First-principles data

Formula & Space group & System & Functional & Remark & Result \\
\hline
gaseous HfCl2(NEtMe) & - & name: dichloro(ethylmethylamido)hafnium & binary-encounter-Bethe (BEB) theory on Hartree-Fock orbitals with an ωB97M-V threshold & not checked against measurements; Hartree-Fock's electronic state may differ from DFT's & total ionization cross section at an incident electron energy of 50 eV 19.2 Å²; total ionization cross section at an incident electron energy of 70 eV 20.2 Å²; total ionization cross section at an incident electron energy of 100 eV 19.6 Å²; total ionization cross section at an incident electron energy of 200 eV 15.5 Å²; total ionization cross section at an incident electron energy of 500 eV 9.01 Å²; total ionization cross section at an incident electron energy of 1000 eV 5.44 Å² \\
C dangling bond (backed by three Si, a C adatom on the hollow site) near the interface of SiO2 on the polar faces of 4H-SiC (model 3) & - & 0.4 Å into the amorphous SiO$_2$ from interface 1, the Si face (0001) of 4H-SiC against SiO$_2$ & TASK & one site in one model; the same calculation in HSE06 missed its lab check & effective correlation energy U (negative for negative-U behavior), charge state 0 1.92 eV \\
gaseous Zn(OEt)2 & - & name: diethoxozinc & binary-encounter-Bethe (BEB) theory on Hartree-Fock orbitals with an ωB97M-V threshold & not checked against measurements & total ionization cross section at an incident electron energy of 70 eV 15.6 Å²; total ionization cross section at an incident electron energy of 100 eV 15.7 Å²; total ionization cross section at an incident electron energy of 200 eV 13.3 Å²; total ionization cross section at an incident electron energy of 500 eV 8.36 Å²; total ionization cross section at an incident electron energy of 1000 eV 5.25 Å² \\
GaN & - & Pt replacing Ga, charge 0, spin 3/2, about C3v symmetry, nucleus: Ga with 4 N at 1.94 to 1.95 Å, 6.38 Å from the atom with the most spin, mean of 6 alike & PBEsol on HSE06 geometries & the isotropic part lacks core polarization & ⁶⁹Ga isotropic hyperfine coupling 2.30 MHz; axial hyperfine coupling constant b of ⁶⁹Ga (with A∥ = a + 2b) 0.28 MHz \\
an extra Al atom in amorphous Zn2SiO4 & - & charge +1, mean over cells & DD-PBE0 on r2SCAN geometries & not checked against measurements; a learned potential made the glass & energy barrier to migrate 10 Å from the most stable site 4.03 eV \\
V_O–S complex near the a-SiO$_2$/a-InGaZnO$_4$ interface & - & 0.8 Å from interface 1 on the amorphous InGaZnO$_4$ side & TASK & one site in one model; the glass itself may hold the carrier; the same calculation in HSE06 missed its lab check & thermodynamic charge-state transition energy (+2/0) measured from the valence band top of amorphous InGaZnO$_4$ 0.74 eV \\
ZrAl & Cmcm & randomly placed Zr vacancies, 6.2 per 100 lattice sites, or 12% of the Zr sites & GGA-PBEsol & many defects may have changed form on relaxing & shortest Zr–Zr distance 2.94 Å; d$_{min}$(Zr–Al) 2.74 Å; shortest Al–Al distance 2.51 Å \\
gas-phase reaction Sn(iPr)(NMe2)3 → SnH(NMe2)3 + propene & - & - & PBE0-D3(BJ) & not checked against measurements & heat of reaction at 298 K (ΔH, negative if exothermic) 111.2 kJ/mol; ΔS(298 K, 1 bar) for the reaction 179 J/(mol K) \\
Ti segregated at the Σ9 (221)[1$\bar{1}$0] symmetric tilt grain boundary in fcc Rh & - & solute at the Rh site with the most free volume, 1 atom per 0.87 nm² & r²SCAN & this method missed its lab check & dopant or impurity segregation energy, bulk Rh substitutional site as zero (negative if trapped) 0.02 eV \\
Al(CH3CH(CH2)CH3) adsorbed on Al/Sc-terminated Al3Sc(111) precovered with 13.8 Al per nm² & - & 1.16 nm² cell & RPBE//rev-vdW-DF2 & the same calculation in rev-vdW-DF2 missed its lab check on clean surfaces & formation energy with Al(s), CH$_4$(g) and H$_2$(g) as reference states 3.12 eV; change in adsorption energy relative to the clean surface (positive = weaker binding) 0.23 eV \\
gas-phase reaction SiHMe(OEt)2 + NH3 → SiHMe(NH2)(OEt) + EtOH & - & - & PBE0-D3(BJ) & not checked against measurements & heat of reaction at 298 K (ΔH, negative if exothermic) 44.6 kJ/mol; ΔS(298 K, 1 bar) for the reaction 28 J/(mol K) \\
wet-etch step in which aqueous HF$_2$⁻ breaks the Hf-O bond of the HfO$_2$ cluster model Hf(OH)$_3$-OHf(OH)$_3$ & - & 3 extra explicit H2O, [etchant] = 1 M, incoming ligand coordinates to the metal first & r2SCAN-D4/SMD//B3LYP-D4 & this method missed its lab check; includes the metal's uptake of water; the metal may hold too few waters; forms with a further bridge, which can be much lower, were left out & Gibbs free energy of the reactant complex relative to the separated reactants at 25 °C -60.8 kJ/mol; Gibbs free energy of the first transition state (Hf-F bond formation) relative to the separated reactants at 25 °C -52.4 kJ/mol; relative free energy ΔG of IM1 at 25 °C (bond still intact, new ligand other than water at the metal centre, separated reactants taken as zero) -117.4 kJ/mol; ΔG‡ of TS2 (2 H transfers) measured from the separated reactants at 25 °C -84.6 kJ/mol; relative free energy of the bond-intact second intermediate bearing a new non-aqua ligand on the metal (25 °C, sum of isolated reactants set to zero) -115.6 kJ/mol; Gibbs energy ΔG of transition state 3 (hafnium–fluorine bond formation) at 25 °C with respect to the reactants at infinite separation -86.0 kJ/mol \\
gas-phase dissociation Sn(dmamp)2⁻ (rearranged) → Sn(dmamp)⁻ (rearranged) + dmamp & - & dmamp: 1-dimethylamino-2-methyl-2-propoxo & ωB97M-V//ωB97X-D3(BJ) & not checked against measurements; the ion is at best metastable & fragmentation energy at 0 K 3.46 eV \\
the reaction Mo(CH2CHCH2)2* → Mo(CH2CHCH2)(CH2CHCH)* + H* on Mo(110) & - & - & rev-vdW-DF2 & this method puts whole depositions too far uphill & reaction energy E$_{rxn}$, non-interacting separate adsorbates -0.03 eV \\
pristine Au(111) & - & ordered monolayer of the thiol C6HF5S (R-SH → RS* + ½ H2, R = pentafluorophenyl), molecular coverage 3.92 nm⁻², 2 per periodic cell & optB88-vdW on rev-vdW-DF2 geometries & this kind of calculation missed its lab check; without the metal adatoms that real thiolates bind; such changes were mostly too negative; noisy by about 0.05 eV; without the herringbone reconstruction & Φ$_{coated}$ − Φ$_{uncoated}$ 0.41 eV \\
tetragonal Hf$_{0.5}$Zr$_{0.5}$O$_2$:La,Nb (P42/nmc, 12.5% La and 12.5% Nb relative to all cations) & - & zero stress, one Hf$_{12}$Zr$_{12}$La$_4$Nb$_4$O$_{64}$ special quasirandom structure (SQS) & GGA-PBEsol & the same calculation in r2SCAN+rVV10 missed its lab check; the tetragonal cell is distorted, and is tetragonal only on average & tr(ε^S)/3 (static, relative) 41.6; smallest principal component of the clamped static dielectric tensor 26.6; second-largest principal static permittivity at constant strain 46.6; highest principal static relative permittivity at constant strain 51.5 \\
supported Ni_5 cluster on a single layer of MoS$_2$ & - & energetically preferred flat adsorption geometry & r2SCAN+rVV10 & - & shortest Ni-Ni distance in the cluster 2.99 Å; closest contact with a surface S atom 2.06 Å; cluster net charge from Bader analysis 1.71 e; net Hirshfeld spin moment of the cluster 0.0 μB; metal–support adhesion energy of the whole cluster, with the free cluster held in its adsorbed shape (positive if bound) 11.64 eV \\
gas-phase dissociation GaCl(NEtMe) → GaCl + NEtMe & - & - & ωB97M-V//ωB97X-D3(BJ) & not checked against measurements & energy required to break the bond at T = 0 K 0.72 eV \\
YAu & Cmcm & axes a < c < b & r2SCAN + Boltzmann transport with electron-phonon scattering & this method missed its lab check on Hall coefficients for a constant mean free path; the functionals disagree on the Hall coefficient's sign & initial slope dρ_H/dB of the ordinary Hall resistivity for B ∥ a at 295 K (negative if electron-like) -6.11 ×10⁻¹⁰ m³/C; low-field ordinary Hall constant at 295 K for a field applied along the b direction (positive if hole-like) -0.474 ×10⁻¹⁰ m³/C; low-field ordinary Hall coefficient R$_H$ at 295 K for B ∥ c 6.22 ×10⁻¹⁰ m³/C; 295 K ordinary Hall coeff. (low field, avg. over directions, − for electrons, + for holes) -0.120 ×10⁻¹⁰ m³/C \\
the gas-phase dissociation ZnCl(NEt2) → ZnCl + NEt2 & - & - & B2GP-PLYP-D3(BJ)//ωB97X-D3(BJ) & not checked against measurements & energy required to break the bond at T = 0 K 3.00 eV \\
amorphous oxide with a metal composition of In:Ga:Zn = 3:1:1 & - & Zn atom (bonded to 4 O; 2.56 Å from the defect) at an O vacancy holding two H (charge +2; as one H on metal and a hydroxyl; the missing O was bonded to 1 In and 3 Zn; nearest metals In at 2.0 Å, Zn at 2.1 Å, Zn at 2.3 Å, Zn at 2.8 Å and Zn at 3.1 Å) & r²SCAN & not checked against measurements; a learned potential made the glass; without the cell's charged background, about 0.2 eV higher per unit of positive charge; with the core hole its sign may differ & initial-state ΔBE(Zn 1s) vs. the Zn mean in the defect-free film 0.34 eV; change in the atom's initial-state Zn 1s binding energy on introducing the defect 0.37 eV \\
vdW heterojunction of 1L SnS$_2$ on 1L GaS with antiparallel AbbA-AcB stacking order & - & stacking sequence read from the bottom up, capital letters denote anions, lattice-matched by strain & optB86b-vdW & not checked against measurements & potential step ΔV (upper minus lower vacuum) -26.7 mV \\
amorphous form of InGaZnO$_4$ & - & metal with a share of the trapped electrons at an O vacancy holding one H (charge -1; with two electrons trapped on metals) & LAK ΔSCF on r2SCAN geometries & not checked against measurements; a learned potential made the glass; some sites may ionize in a larger cell; some sites include a lasting rearrangement of the glass; most sites are probably less stable than at charge +1 & 1-standard-deviation spread of the Zn 2p XPS chemical shift over the 19 sites at which that atom is zinc 0.36 eV \\
amorphous oxide with a metal composition of In:Ga:Zn = 4:2:3 & - & Zn atom (bonded to 4 O at 1.87 to 2.05 Å), quenched, defect-free, sample ID 2 & LAK on r2SCAN geometries & such values missed their lab check; a learned potential made the glass & electric quadrupole interaction constant C_Q(⁶⁷Zn) 22.1 MHz \\
aqueous-phase hydrolysis of the Sc-O linkage by water in the Sc(OH)$_2$(H$_2$O)-OSc(OH)$_2$(H$_2$O) cluster representing Sc$_2$O$_3$ & - & hydrolysis pathway, in pure water, 3 extra water molecules treated explicitly & ωB97M-V/C-PCM//B3LYP-D4 & this method missed its lab check; includes the metal's uptake of water; the metal may hold too few waters; forms with a further bridge, which can be much lower, were left out & Gibbs free energy of the reactant complex relative to the separated reactants at 25 °C -68.5 kJ/mol; free energy change from the separate reactants to the Sc-O bond-breaking transition state at 25 °C -20.7 kJ/mol; Gibbs free energy of the product complex relative to the separated reactants at 25 °C -50.8 kJ/mol \\
gas-phase reaction WO2Br → WOBr + O & - & - & a collision-limit estimate on ωB97M-V//PBE0-D3(BJ) with Lindemann falloff & not checked against measurements & decadic logarithm of the maximum rate coefficient in s⁻¹ at 300 °C in 100 Pa of N$_2$ -46.2 \\
($\bar{1}$11)-oriented monoclinic ZrO$_2$ after surface hydroxylation (4.5 × 10¹⁴ OH/cm² in bridging sites) & - & N atom (in C7H11HfN; bonded to 2 C and Hf, and to Zr of the surface) of the adsorbed product of the step O-H* + O-Hf(C5H5)(NMe2)2* → (O)2Hf(C5H5)(NMe2)* + HNMe2 (earlier: HfCp(NMe2)3 binds at O-H and loses NMe2 as HNMe2), surface concentration Γ = 0.75 nm⁻² & HSE06 ΔSCF on r2SCAN+rVV10 geometries & not checked against measurements; the product may have lower forms & nitrogen 1s binding energy relative to that of N bonded to 2 C and one Hf in cyclopentadienyl tris(dimethylamino)hafnium vapour -0.06 eV \\
bare Ru(0001) surface & - & bis(ethylcyclopentadienyl)ruthenium adsorbed on a full inhibitor layer of (dimethylamino)trimethylsilane (bound by SiMe3(NMe2) → SiC5H14N* + ½ H2; 1.9 per nm²), cell footprint 1.57 nm² & transition-state theory on optB88-vdW//r2SCAN+rVV10 & not checked against measurements; with estimated vibrations & base-10 logarithm of the rate constant for desorption of the intact molecule in s⁻¹ at 150 °C 9.8; base-10 logarithm of the rate constant for desorption of the intact molecule in s⁻¹ at 250 °C 11.4; base-10 logarithm of the rate constant for desorption of the intact molecule in s⁻¹ at 350 °C 12.5 \\
the reaction SiI3CH3* → SiI2CH3* + I* on Si-terminated C54-TiSi2(111) & - & - & RPBE//rev-vdW-DF2 & the reactant is unbound in this method, so this means little & reaction barrier measured from the adsorbed reactant 0.33 eV \\
the reaction HCOO* → HCO* + O* on Ir(111) & - & - & optB88-vdW//rev-vdW-DF2 & the same calculation in rev-vdW-DF2 missed its lab check & reaction barrier measured from the adsorbed reactant 1.47 eV \\
gaseous TiCpCl & - & name: chloro(cyclopentadienyl)titanium & r2SCAN-D4//ωB97X-D3(BJ) & the singlet is spin-contaminated, so the true gap is probably about twice this & S–T gap E$_{singlet}$ − E$_{triplet}$ (without ZPVE) 0.36 eV \\
N interstitial in a TaN(001)/amorphous HfO$_2$/TaN(001) stack & - & N = 8.0×10¹³ cm⁻², 2.1 Å from the electrode's outermost plane at interface 1 & LAK & one site in one model; unstable Bader basins & change in the electrode's Bader electron count caused by the defect -1.07; QTAIM atomic charge of N -1.80 e \\